Hf0.5Zr0.5O2, polar orthorhombic Pca21 structure, O sublattice 3.12% vacant with no charge compensation, zero stress, single Hf16Zr16O62 SQS, homogeneous polarization switching via the tetragonal phase | DFT-r2SCAN (remark: the same calculation in r2SCAN+rVV10 missed its lab check; real films switch at far lower fields) | homogeneous-switching coercive field from the path's steepest slope, forward 14.9 MV/cm | Ec (intrinsic, max. path slope, backward) 14.5 MV/cm
orthorhombic Pca2₁ Hf0.5Zr0.5O2, (001) film, -3% biaxial strain, Hf16Zr16O64 SQS cell, homogeneous polarization switching via Pbcm with O crossing the cation planes | r2SCAN+rVV10 (remark: this method missed its lab check; real films switch at far lower fields) | homogeneous-switching coercive field from the path's steepest slope, forward 18.5 MV/cm | Ec (intrinsic, max. path slope, backward) 18.6 MV/cm
anion-doped polar o-ZrO2 with 3.12% of the anion sites occupied by N and 1.56% of the O sites vacant as charge compensation, stress-free conditions, Zr32O61N2 computational cell, concerted polarization reversal of the whole cell via the tetragonal state | r2SCAN+rVV10 (remark: this method missed its lab check; real films switch at far lower fields) | homogeneous-switching coercive field from the path's steepest slope, forward 9.1 MV/cm | Ec (intrinsic, max. path slope, backward) 6.4 MV/cm
polar orthorhombic (Pca21) HfO2 with Sc on 3.12% of the cation sites and Nb on 3.12% of the cation sites, stress-free, one quasi-random Hf30ScNbO64 cell, uniform polarization reversal through the tetragonal structure | DFT-r2SCAN (remark: the same calculation in r2SCAN+rVV10 missed its lab check; real films switch at far lower fields) | homogeneous-switching coercive field from the path's steepest slope, forward 17.8 MV/cm | Ec (intrinsic, max. path slope, backward) 16.7 MV/cm